{"formula": "Cd₃PbSe₄", "sg": "No. 6", "case": "point defect As_Se (site 1 of 4), with 25% arsenic", "xc": "DFT-LDA", "calculated gap between filled and empty levels [eV]": 0.000}
{"formula": "TlCsTe(11-20)", "sg": "No. 156", "case": "d_slab = 12.4 Å", "xc": "r2SCAN+SOC", "surface energy [J/m²]": 0.1}
{"formula": "orthorhombic YFeO3", "sg": "Pnma", "case": "(001) surface, 5.1 Å film", "xc": "DFT (r2SCAN)", "work function [eV]": 4.3}
{"formula": "Mo₂VTiN₄(11-20)", "sg": "No. 187", "case": "d_slab = 5.6 Å", "xc": "HSE12", "remark": "doubtful", "calculated smallest direct gap [eV]": 0.273}
{"formula": "ScZnGaAl", "sg": "Pmmm", "xc": "DFT (r2SCAN)", "lattice constant a [Å]": 4.018, "lattice constant b [Å]": 4.030, "lattice constant c [Å]": 4.092}
{"formula": "BiSc₂O₂", "sg": "No. 139", "xc": "MS1", "volume [Å³ per atom]": 17}
{"formula": "CuBaSi", "sg": "No. 198", "case": "point defect Si_Cu (q = 0), 24-atom cell, chemical potentials of the pure elements", "xc": "SCAN+rVV10", "remark": "doubtful: it includes the strain energy of another functional's geometry", "formation energy [eV]": -0.1}
{"formula": "Sc8C2O", "sg": "C2/m", "xc": "DFT (PBEsol)", "lowest optical phonon at the zone centre (negative if imaginary) [cm⁻¹]": 121.3}
{"formula": "Sc₄AsSe₄(110)", "sg": "No. 87", "case": "d_slab = 6.0 Å", "xc": "DFT (PBEsol)", "work function [eV]": 3.8}
{"formula": "Ni₅Nb₃Sb₅", "sg": "No. 1", "case": "point defect Mo_Nb (site 1 of 2), 1 out of 6", "xc": "DFT (PBEsol)", "calculated widest gap near the Fermi level [eV]": 0.403, "calculated gap between filled and empty levels [eV]": 0.000}
{"formula": "Nb₁₅Ti", "sg": "No. 221", "xc": "DFT (r2SCAN)", "lattice constant a [Å]": 6.598}
{"formula": "ZnMg₃Ca(010)", "sg": "No. 11", "case": "d_slab = 8.5 Å", "xc": "hybrid DFT (HSE06)", "remark": "doubtful", "density of states within about 0.2 eV of the Fermi level [states/eV per atom]": 0.374}